Calculated properties

formula; case; functional; remark; ΔE_ads (negative means binding) [eV]
PCl3 on hydroxylated α-cristobalite SiO2(101) with 4.9 Q3 silanols per nm²; coverage 0.61 per nm², intact; HSE06-D3//r²SCAN+rVV10; the same calculation in r2SCAN+rVV10 missed its lab check; -0.55
SiI4 on the bare p(2×2)-reconstructed Si(100) surface with buckled dimers; coverage 0.85 per nm², intact; rev-vdW-DF2//r²SCAN+rVV10; "the same calculation in r2SCAN+rVV10 missed its lab check; at best metastable, as a reacted form is lower in r2SCAN+rVV10"; -0.87
ClF3 adsorbate on a bare α-Al2O3(0001) slab; coverage 0.73 per nm², intact; rev-vdW-DF2//r²SCAN+rVV10; "not checked against measurements; at best metastable, as a reacted form is lower in r2SCAN+rVV10"; -1.08